DFT results

a free pair of neutral rhenium atoms (lowest electronic state found, head-on collision, by centre-of-mass energy) was studied in scalar-relativistic CCSD(T) (remark: not checked against measurements; lacks spin-orbit coupling, which matters here; less sure, as one determinant describes the pair poorly), where its apsis of the collision at 100 eV equals 1.201 angstrom.
Within scalar-relativistic MP2, an isolated Sn⁰–Tl⁰ atom pair (lowest electronic state found, head-on collision, by centre-of-mass energy) (remark: not checked against measurements; lacks spin-orbit coupling, which matters here) is found to have an apsis of the collision at 1 eV of 2.145 angstrom, an apsis of the collision at 3 eV of 2.013 angstrom, an apsis of the collision at 10 eV of 1.797 angstrom, an apsis of the collision at 30 eV of 1.558 angstrom and an apsis of the collision at 100 eV of 1.284 angstrom.
an isolated C⁰–Cs⁰ atom pair (lowest electronic state found, head-on collision, by centre-of-mass energy) was studied in scalar-relativistic PBE0 (remark: not checked against measurements), where its apsis of the collision at 1000 eV equals 0.4405 angstrom and its apsis of the collision at 3000 eV equals 0.2785 angstrom.
Within scalar-relativistic Hartree-Fock, an isolated Be⁰–Ru⁰ atom pair (lowest electronic state found, head-on collision, by centre-of-mass energy) (remark: not checked against measurements) is found to have an apsis of the collision at 1000 eV of 0.3553 angstrom and an apsis of the collision at 3000 eV of 0.2159 angstrom.
an isolated W⁰–Pt⁰ atom pair (lowest electronic state found, head-on collision, by centre-of-mass energy) was studied in scalar-relativistic ωB97M-V (remark: not checked against measurements; lacks spin-orbit coupling, which matters here), where its apsis of the collision at 1 eV equals 1.823 angstrom, its apsis of the collision at 3 eV equals 1.758 angstrom, its apsis of the collision at 10 eV equals 1.628 angstrom, its apsis of the collision at 30 eV equals 1.452 angstrom and its apsis of the collision at 100 eV equals 1.219 angstrom.
Within scalar-relativistic CCSD(T), an isolated Ni⁰–Hg⁰ atom pair (lowest electronic state found, head-on collision, by centre-of-mass energy) (remark: not checked against measurements; less sure, as one determinant describes the pair poorly) is found to have an apsis of the collision at 3 eV of 1.907 angstrom and an apsis of the collision at 10 eV of 1.659 angstrom.
Within scalar-relativistic r2SCAN, an isolated pair of neutral Ga and Pd atoms (lowest electronic state found, head-on collision, by centre-of-mass energy) (remark: not checked against measurements) is found to have an apsis of the collision at 1000 eV of 0.621 angstrom and an apsis of the collision at 3000 eV of 0.4498 angstrom.
an isolated pair of neutral Mn and Ni atoms (lowest electronic state found, head-on collision, by centre-of-mass energy) was studied in scalar-relativistic Hartree-Fock (remark: not checked against measurements), where its apsis of the collision at 3 eV equals 1.995 angstrom, its apsis of the collision at 10 eV equals 1.564 angstrom, its apsis of the collision at 30 eV equals 1.235 angstrom, its apsis of the collision at 100 eV equals 0.936 angstrom, its apsis of the collision at 300 eV equals 0.714 angstrom and its apsis of the collision at 1000 eV equals 0.519 angstrom.
Within scalar-relativistic LDA, an isolated H⁰–Ar⁰ atom pair (lowest electronic state found, head-on collision, by centre-of-mass energy) (remark: not checked against measurements) is found to have an apsis of the collision at 1000 eV of 0.1261 angstrom and an apsis of the collision at 3000 eV of 0.0591 angstrom.
an isolated Ge⁰–Tc⁰ atom pair (lowest electronic state found, head-on collision, by centre-of-mass energy) was studied in scalar-relativistic LDA (remark: not checked against measurements), where its apsis of the collision at 1000 eV equals 0.617 angstrom and its apsis of the collision at 3000 eV equals 0.4443 angstrom.
Within scalar-relativistic CCSD(T), an isolated S⁰–Cu⁰ atom pair (lowest electronic state found, head-on collision, by centre-of-mass energy) (remark: not checked against measurements; less sure, as one determinant describes the pair poorly) is found to have an apsis of the collision at 3000 eV of 0.3219 angstrom.
an isolated pair of neutral Li and Zr atoms (lowest electronic state found, head-on collision, by centre-of-mass energy) was studied in scalar-relativistic MP2 (remark: not checked against measurements), where its apsis of the collision at 1 eV equals 1.930 angstrom, its apsis of the collision at 3 eV equals 1.596 angstrom, its apsis of the collision at 10 eV equals 1.267 angstrom, its apsis of the collision at 30 eV equals 1.002 angstrom, its apsis of the collision at 100 eV equals 0.719 angstrom and its apsis of the collision at 300 eV equals 0.500 angstrom.